{"compound": "InGa3N4", "space_group": "#8", "method": "a photovoltaic cell's simulation (drift-diffusion, with HSE06's gap and AMSET on r²SCAN's bands)", "optical-to-electrical conversion efficiency under 520 nm laser irradiation [%]": 64.6, "fill factor under 520 nm laser illumination [%]": 87, "short-circuit current per unit incident power under 520 nm laser illumination [mA/W]": 410, "open-circuit photovoltage under laser excitation at 520 nm [V]": 1.81}
{"compound": "LiGaAl2As2Se2", "space_group": "#26", "method": "a photovoltaic cell's simulation (drift-diffusion, with HSE06's gap and AMSET on r²SCAN's bands)", "optical-to-electrical conversion efficiency under 520 nm laser irradiation [%]": 48.0, "fill factor under 520 nm laser illumination [%]": 84, "short-circuit current per unit incident power under 520 nm laser illumination [mA/W]": 374, "open-circuit photovoltage under laser excitation at 520 nm [V]": 1.52}